Simulation summary

harmonic transition-state theory on RPBE//rev-vdW-DF2 run on decomposition of adsorbed RuH(PF3)3 to adsorbed RuH(PF3)2 and adsorbed PF3 on the Ru(0001) surface (remark: an earlier saddle may be higher) finished: 200 °C forward rate constant, log10(k/s⁻¹) = 4.9, 300 °C forward rate constant, log10(k/s⁻¹) = 6.2, 400 °C forward rate constant, log10(k/s⁻¹) = 7.1
harmonic transition-state theory on r2SCAN+rVV10//rev-vdW-DF2 run on reaction Rh(MeCp)* + O* → Rh(cyclo[C(CH2)CHCHCHCH])* + OH* on Rh(211) (remark: the same calculation in rev-vdW-DF2 missed its lab check on barriers; the slab's lower magnetic state isn't used) finished: log₁₀(k_1/s⁻¹), forward step, per site with θ = 1 for each adsorbed reactant, T = 200 °C = -0.5, log₁₀(k_1/s⁻¹), forward step, per site with θ = 1 for each adsorbed reactant, T = 300 °C = 1.8, log₁₀(k_1/s⁻¹), forward step, per site with θ = 1 for each adsorbed reactant, T = 400 °C = 3.5, log₁₀(k_−1/s⁻¹), reverse step, per site with θ = 1 for each reacting adsorbate, T = 300 °C = -3.0
harmonic transition-state theory on rev-vdW-DF2 run on the reaction Ni(CH2CHCH2)* → Ni* + CH2CHCH2* on Al/Ni-terminated NiAl(110) (remark: this method missed its lab check on barriers) finished: 200 °C forward rate constant, log10(k/s⁻¹) = -1.2, 300 °C forward rate constant, log10(k/s⁻¹) = 1.1, 400 °C forward rate constant, log10(k/s⁻¹) = 2.6, log₁₀(k_−1/s⁻¹), reverse step, per site with θ = 1 for each reacting adsorbate, T = 300 °C = 9.1
harmonic transition-state theory on RPBE//rev-vdW-DF2 run on reaction BC* → B* + C* on Al/Sc-terminated Al3Sc(111) finished: 200 °C forward rate constant, log10(k/s⁻¹) = 1.2, 300 °C forward rate constant, log10(k/s⁻¹) = 3.2, 400 °C forward rate constant, log10(k/s⁻¹) = 4.7
harmonic transition-state theory on optB88-vdW//rev-vdW-DF2 run on reaction Al(EtCp)(CH3)2* → Al(EtCp)(CH3)* + CH3* on Al-terminated RuAl(100) (remark: the same calculation in rev-vdW-DF2 missed its lab check on barriers) finished: 200 °C forward rate constant, log10(k/s⁻¹) = 3.3, 300 °C forward rate constant, log10(k/s⁻¹) = 5.1, 400 °C forward rate constant, log10(k/s⁻¹) = 6.4, log₁₀(k_−1/s⁻¹), reverse step, per site with θ = 1 for each reacting adsorbate, T = 300 °C = 6.2, log10 of the probability of reaction per surface impingement from the gas at 300 °C = 0.0
harmonic transition-state theory on rev-vdW-DF2 run on the reaction MoO2Cl* → MoO2* + Cl* on Mo(321) (remark: this method missed its lab check on barriers) finished: 200 °C forward rate constant, log10(k/s⁻¹) = 10.6, 300 °C forward rate constant, log10(k/s⁻¹) = 10.9, 400 °C forward rate constant, log10(k/s⁻¹) = 11.2, log₁₀(k_−1/s⁻¹), reverse step, per site with θ = 1 for each reacting adsorbate, T = 300 °C = 2.9
harmonic transition-state theory on rev-vdW-DF2 run on CH2C(CH2)OH* → CH2C(CH2)O* + H* on Ir(111) (remark: this method missed its lab check on barriers) finished: 200 °C forward rate constant, log10(k/s⁻¹) = 9.7, 300 °C forward rate constant, log10(k/s⁻¹) = 10.1, 400 °C forward rate constant, log10(k/s⁻¹) = 10.5, log₁₀(k_−1/s⁻¹), reverse step, per site with θ = 1 for each reacting adsorbate, T = 300 °C = 6.1
harmonic transition-state theory on optB88-vdW//rev-vdW-DF2 run on CH3CHO* → CH3CO* + H* on W(110) (remark: the same calculation in rev-vdW-DF2 missed its lab check on barriers) finished: 200 °C forward rate constant, log10(k/s⁻¹) = 11.5, 300 °C forward rate constant, log10(k/s⁻¹) = 11.9, 400 °C forward rate constant, log10(k/s⁻¹) = 12.1, log₁₀(k_−1/s⁻¹), reverse step, per site with θ = 1 for each reacting adsorbate, T = 300 °C = 5.0, log10 of the probability of reaction per surface impingement from the gas at 300 °C = 0.0
harmonic transition-state theory on rev-vdW-DF2 run on dissociation step *Ti(C6H6)(NH2) → *Ti(C6H6) + *NH2 on the (100) facet of TiN terminated by both N and Ti (remark: this method missed its lab check on barriers) finished: 200 °C forward rate constant, log10(k/s⁻¹) = -3.1, 300 °C forward rate constant, log10(k/s⁻¹) = -0.3, 400 °C forward rate constant, log10(k/s⁻¹) = 1.7, log₁₀(k_−1/s⁻¹), reverse step, per site with θ = 1 for each reacting adsorbate, T = 300 °C = 10.9
harmonic transition-state theory on optB88-vdW//rev-vdW-DF2 run on the reaction CH3NC* → CH2NC* + H* on Ni-terminated δ-Ni2Si(100) (axes b < a < c) (remark: the same calculation in rev-vdW-DF2 missed its lab check on barriers) finished: 200 °C forward rate constant, log10(k/s⁻¹) = 2.7, 300 °C forward rate constant, log10(k/s⁻¹) = 4.4, 400 °C forward rate constant, log10(k/s⁻¹) = 5.6, log₁₀(k_−1/s⁻¹), reverse step, per site with θ = 1 for each reacting adsorbate, T = 300 °C = 8.7
harmonic transition-state theory on optB88-vdW//rev-vdW-DF2 run on PH2(ads) → PH(ads) + H(ads) on NiSi(010) (Ni/Si termination, b < a < c) (remark: the same calculation in rev-vdW-DF2 missed its lab check on barriers) finished: 200 °C forward rate constant, log10(k/s⁻¹) = 11.0, 300 °C forward rate constant, log10(k/s⁻¹) = 11.3, 400 °C forward rate constant, log10(k/s⁻¹) = 11.6, log₁₀(k_−1/s⁻¹), reverse step, per site with θ = 1 for each reacting adsorbate, T = 300 °C = 6.1
harmonic transition-state theory on r2SCAN+rVV10//rev-vdW-DF2 run on reaction CoCp(CO)2* → CoCp(CO)* + CO* on Si-terminated CoSi2(111) (remark: the same calculation in rev-vdW-DF2 missed its lab check on barriers) finished: 200 °C forward rate constant, log10(k/s⁻¹) = 3.1, 300 °C forward rate constant, log10(k/s⁻¹) = 4.8, 400 °C forward rate constant, log10(k/s⁻¹) = 6.0, log₁₀(k_−1/s⁻¹), reverse step, per site with θ = 1 for each reacting adsorbate, T = 300 °C = -5.0, log10 of the probability of reaction per surface impingement from the gas at 300 °C = -0.2
harmonic transition-state theory on optB88-vdW//rev-vdW-DF2 run on conversion of adsorbed Mo(NH2)I2 to adsorbed Mo(HI)(NH)I on Mo/N-terminated β-Mo2N(001) (remark: the same calculation in rev-vdW-DF2 missed its lab check on barriers; the program warned about an electronic state; the barrier may be far too high, as the path may not begin at the reactant's lowest pose; only an estimate, as no saddle converged) finished: 200 °C forward rate constant, log10(k/s⁻¹) = -13.6, 300 °C forward rate constant, log10(k/s⁻¹) = -8.7, 400 °C forward rate constant, log10(k/s⁻¹) = -5.3, log₁₀ of the backward rate constant k_b (s⁻¹) at 300 °C = 7.9
harmonic transition-state theory on rev-vdW-DF2 run on reaction Ta(N(CH3)2)3(NH2)* → Ta(N(CH3)2)3(NH)* + H* on N-terminated ε-TaN(10-11) (remark: this method missed its lab check on barriers) finished: 200 °C forward rate constant, log10(k/s⁻¹) = 5.8, 300 °C forward rate constant, log10(k/s⁻¹) = 7.2, 400 °C forward rate constant, log10(k/s⁻¹) = 8.1, log₁₀(k_−1/s⁻¹), reverse step, per site with θ = 1 for each reacting adsorbate, T = 300 °C = -6.1
harmonic transition-state theory on rev-vdW-DF2 run on reaction Pt(Cp)* + H* → Pt* + CpH* on Si-terminated PtSi(011) (axes b < a < c) (remark: this method missed its lab check on barriers; only an estimate, as no saddle converged) finished: log₁₀(k_1/s⁻¹), forward step, per site with θ = 1 for each adsorbed reactant, T = 200 °C = -1.6, log₁₀(k_1/s⁻¹), forward step, per site with θ = 1 for each adsorbed reactant, T = 300 °C = 1.2, log₁₀(k_1/s⁻¹), forward step, per site with θ = 1 for each adsorbed reactant, T = 400 °C = 3.2, log₁₀(k_−1/s⁻¹), reverse step, per site with θ = 1 for each reacting adsorbate, T = 300 °C = 3.1
harmonic transition-state theory on r2SCAN+rVV10//rev-vdW-DF2 run on the reaction Cu(cyclo[CH2CH2CHCHCH2CHCHCH])(hfac)* → Cu(hfac)* + cyclo[CH2CH2CHCHCH2CHCHCH]* on Al-terminated θ-CuAl2(001), hfac: hexafluoroacetylacetonate (remark: the same calculation in rev-vdW-DF2 missed its lab check on barriers; a pose with a barely broken bond is lower; the saddle has no imaginary mode on a rigid slab; further bonds break past the saddle) finished: 200 °C forward rate constant, log10(k/s⁻¹) = -0.4, 300 °C forward rate constant, log10(k/s⁻¹) = 2.0, 400 °C forward rate constant, log10(k/s⁻¹) = 3.7